Simulation summary

DFT-HSE06 gives the BiCaKI6(11-20) surface [P312] (15.8 Å thick film) an avg. NN distance rNN of 3.080 Å, a distance between the top and bottom atomic planes of the slab of 15.11 Å and a minimum atomic pair distance r_min of 2.910 Å.

DFT-HSE06 gives the (100) surface of CsGaSe2 [C2/c] (10.5 Å film) an avg. NN distance rNN of 2.694 Å, a distance between the top and bottom atomic planes of the slab of 9.606 Å and a minimum atomic pair distance r_min of 2.394 Å.

DFT-r2SCAN gives the Zn6Au2Pd(100) surface [C2/m] (16.7 Å thick film) an avg. NN distance rNN of 2.630 Å, a distance between the top and bottom atomic planes of the slab of 15.32 Å and a minimum atomic pair distance r_min of 2.578 Å.

DFT-r2SCAN gives the NiPt3W(001) surface [C2/c] (8.8 Å thick film) an avg. NN distance rNN of 2.583 Å, a distance between the top and bottom atomic planes of the slab of 6.728 Å and a minimum atomic pair distance r_min of 2.523 Å.

DFT-PBEsol predicts that the (100) surface of HfMn4As2 [P42/mnm] (10.4 Å film) (remark: doubtful) has an avg. NN distance rNN of 2.426 Å, a distance between the top and bottom atomic planes of the slab of 10.04 Å and a minimum atomic pair distance r_min of 2.325 Å.

DFT-r2SCAN gives the (100) surface of TiWO3 [C2/m] (10.4 Å film) an avg. NN distance rNN of 1.974 Å, a distance between the top and bottom atomic planes of the slab of 10.07 Å and a minimum atomic pair distance r_min of 1.788 Å.

r2SCAN+D3(BJ) predicts that a two-dimensional structure of Bi4TiHf3 [Pmmn] (1 layer thick) has an avg. NN distance rNN of 2.977 Å, a thickness between the outermost atoms of 4.698 Å, a cell parameter a of 5.221 Å and a lattice parameter b of 10.40 Å.

DFT-PBEsol predicts that a thin film exposing the (110) face of AlAuTa2 (thickness ~8 Å, Ga replacing the outermost Al atoms) has an avg. NN distance rNN of 2.733 Å, a thickness between the outermost atoms of 6.418 Å and a shortest interatomic distance between a substituted site and the remainder of the film of 2.825 Å.